First-principles data

[RPBE on r2SCAN geometries] Rh1 Si1 (Pnma, #62), Ga dissolved, rich limits from the elemental reference phases or the onset of spontaneous vacancy formation, neglecting secondary compound phases (remark: the same calculation in r2SCAN missed its lab check): Q (V_Si mechanism, equilibrium, Rh-rich, from the most stable site) = 1.97 eV, activation energy for Si-vacancy-mediated diffusion at equilibrium under Si-rich conditions, referenced to the most stable site = 3.55 eV
[optB86b-vdW on r2SCAN geometries] Si1 Ti1 (Pnma, #62), Bi dissolved, rich limits from the elemental reference phases or the onset of spontaneous vacancy formation, neglecting secondary compound phases (remark: the same calculation in r2SCAN missed its lab check; this route is in doubt): Q (V_Si mechanism, equilibrium, Ti-rich, from the most stable site) = 3.66 eV, activation energy for Si-vacancy-mediated diffusion at equilibrium under Si-rich conditions, referenced to the most stable site = 5.20 eV